r2SCAN + T-matrix and Boltzmann transport run on ZnInGaO4 (R3m), interstitial As, ordered model, charge +3, no free-carrier scattering, 1e20 defects/cm³, 300 K, relaxation-time approximation (remark: this method missed its lab check on dopants that give free carriers; the defect's scattering is probably a little low; the real, disordered material conducts heat much less well; rough, as an atom is too loosely held to be harmonic) finished: frequency below which phonons contribute 50% of κ_L = 1.6 THz, phonon mean-free-path threshold below which 50% of heat conduction occurs = 84 nm
HSE06 on r2SCAN geometries run on a-In-Zn-O (cation ratio In:Zn = 1:5), Zn atom (bonded to 4 O at 1.91 to 2.05 Å), melt-quench model no. 5, without defects (remark: such values missed their lab check; a learned potential made the glass) finished: ⁶⁷Zn quadrupole coupling constant (C_Q) = 29.0 MHz
transition-state theory with Eckart tunneling on r2SCAN-D4//ωB97X-D3(BJ) run on the gas-phase abstraction Ir(Me-amd)(CO)2 + CH3 → Ir(CH3NC(CH3)NCH2)(CO)2 + CH4, Me-amd: N,N'-dimethylacetamidinate (remark: not checked against measurements) finished: log10(k_∞/cm³ molecule⁻¹ s⁻¹) at 100 °C = -14.7, log10(k_∞/cm³ molecule⁻¹ s⁻¹) at 200 °C = -14.4, log10(k_∞/cm³ molecule⁻¹ s⁻¹) at 300 °C = -14.2, log10(k_∞/cm³ molecule⁻¹ s⁻¹) at 400 °C = -14.0
r²SCAN run on cubic Y2O3 (Ia-3), F on O's site next to Ge on Y's site, charge +2, on the Y site with 6 O at 2.25 to 2.33 Å (remark: such values missed their lab check, which had only other elements) finished: Y 3d binding energy shift relative to defect-free bulk in the initial-state approximation (single atom 2.7 Å from the defect centre) = 0.78 eV, initial-state Y 3d core-level binding-energy shift relative to the perfect crystal (single atom 2.8 Å from the defect center, lower value of the 2 inequivalent sites at that distance) = 0.81 eV, initial-state chemical shift of the yttrium 3d binding energy, referenced to the perfect lattice, for the atom with the higher value of 2 distinct kinds lying 2.8 Å from the centre of the defect = 0.95 eV, Y 3d binding energy shift relative to defect-free bulk in the initial-state approximation (single atom 4.1 Å from the defect centre) = 0.79 eV, Y 3d binding energy shift relative to defect-free bulk in the initial-state approximation (single atom 4.8 Å from the defect centre) = 0.29 eV
HSE run on β-Ga2O3 (#12), Pd atom occupying a Ga lattice site (Pd_{Ga}), 6-fold O-coordinated Ga site, mean distance 2.00 Å, total magnetic moment 1 μB for q = 0 and 2 μB for q = -1 (remark: the host also self-traps holes; such barriers missed their lab check, and real ones can be far lower) finished: hole capture barrier from Marcus theory (initial charge state -1) = 0.70 eV
r²SCAN run on a-In-Zn-O (cation ratio In:Zn = 1:3), O atom (bonded to 4 Zn; 3.70 Å from the defect) at interstitial H (charge +1; as a hydroxyl; nearest metals Zn at 2.2 Å, Zn at 2.3 Å, Zn at 2.5 Å, Zn at 2.7 Å and Zn at 2.7 Å) (remark: not checked against measurements; a learned potential made the glass; without the cell's charged background, about 0.2 eV higher per unit of positive charge; with the core hole its sign may differ) finished: O 1s BE shift (initial state only) vs. mean O BE of the defect-free film = 0.63 eV, O 1s binding energy shift in the initial-state approximation, relative to the same atom without the defect = 0.03 eV
GGA-PBEsol run on diffusion of the pair of substitutional P and a vacancy on Cu sites along the Σ5 (310)[001] symmetric tilt grain boundary in θ-CuAl2 (remark: not checked against measurements) finished: energy of the defect at the boundary minus that of the same defect in bulk CuAl2 = -0.64 eV
r²SCAN run on TiO2 (#136), rutile-type structure, uniaxial tension along [001], other stresses relaxed (remark: past the first instability in r2SCAN) finished: true stress in tension at 30% strain = 51.3 GPa, true stress in tension at 32.5% strain = 52.0 GPa, true stress in tension at 35% strain = 52.2 GPa, true stress in tension at 37.5% strain = 52.2 GPa, true stress in tension at 40% strain = 51.8 GPa, true stress in tension at 42.5% strain = 51.2 GPa
r²SCAN run on Mo (Im-3m), B-N pair (interstitial B and interstitial N), 108-site supercell, 2.45 Å apart, sharing 1 host neighbour, B beside 6 Mo, N beside 4 Mo (remark: not checked against measurements; the interaction reaches far, so further shells and periodic images may matter) finished: binding energy (positive for attraction) = -0.544 eV
RPBE ΔSCF on r2SCAN+rVV10 geometries run on O(2×2)/Ru(0001) surface with hcp-site O at 1/4 ML coverage, N atom (bonded to H and 2 C, and to Ru of the surface; donating an H bond to O) of intact adsorbed HNEt2, coverage 0.99 × 10¹⁴ cm⁻² (remark: its lab check passed, but had no case like this) finished: binding energy of the N 1s photoemission line (zero at the Fermi level, calibrated using one measured line) = 399.32 eV
r2SCAN molecular dynamics run on GaN(0001) surface with Cl at three-quarter coverage with respect to the top Ga layer, one impact of a neutral 25 eV Xe atom, along the normal, straight-in line passing 1.42 Å from Cl (z = +1.8 Å) and 0.16 Å from Ga (z = −0.1 Å), z from the top, slab at 0 K (remark: one trajectory, not a mean) finished: final E_k(remaining atoms) at t = 522 fs = 7.12 eV, ΔE_pot at end of run (522 fs) = 6.81 eV, time-integrated power lost through damping to the surrounding solid at the end of the 522 fs trajectory = 8.06 eV
HSE06 on r2SCAN geometries run on a-Ga-Zn-O (cation ratio Ga:Zn = 2:1), O atom (bonded to 3 Ga; 3.32 Å from the defect) at an O vacancy (charge +2; the missing O was bonded to 2 Ga and 2 Zn; nearest metals Ga at 2.2 Å, Zn at 2.4 Å, Ga at 2.4 Å, Zn at 2.7 Å and Zn at 2.8 Å) (remark: such values missed their lab check; a learned potential made the glass) finished: oxygen-17 quadrupolar coupling C_Q = 5.56 MHz
binary-encounter-Bethe (BEB) theory on Hartree-Fock orbitals with an ωB97M-V threshold run on gaseous MnEt(CO)4, name: tetracarbonyl(ethyl)manganese (remark: not checked against measurements; its ionization threshold is unsure) finished: electron-impact total ionization cross section (TICS) at 50 eV = 16.2 Å², electron-impact total ionization cross section (TICS) at 70 eV = 18.2 Å², electron-impact total ionization cross section (TICS) at 100 eV = 18.7 Å², electron-impact total ionization cross section (TICS) at 200 eV = 16.1 Å², electron-impact total ionization cross section (TICS) at 500 eV = 10.1 Å², electron-impact total ionization cross section (TICS) at 1000 eV = 6.33 Å²
RPBE//r2SCAN+rVV10 run on YF3(010) slab, reaction Y* + 3 F* + 2 CO(g) → Y vacancy + YF3(CO)2(g) at a top Y atom (originally bonded to 8 F), A = 1.66 nm² per surface cell (remark: not checked against measurements) finished: ΔE_overall per atom removed = 2.81 eV
RPBE//r2SCAN+rVV10 run on MnCl2(10-14) slab, reaction Mn(OiPr)* + Cl* + iPrOH(g) → Mn(OiPr)2* + HCl(g) at a top Mn atom (originally bonded to 5 Cl), A = 1.58 nm² per surface cell (remark: not checked against measurements) finished: energy change on ligand uptake = 0.98 eV
r²SCAN run on 4H-SiC, Ge–H defect pair (Ge_{Si}–H_{i}), quasi-cubic (k) Si site, total magnetic moment 0 μB for q = +1 and 1 μB for q = 0, metastable configuration for q = +1 (remark: a lower electronic state was found; one charge is never the lowest (negative U); one vibration describes it poorly; such barriers missed their lab check, and real ones can be far lower) finished: classical hole capture barrier at charge 0 from the configuration coordinate diagram = 0.13 eV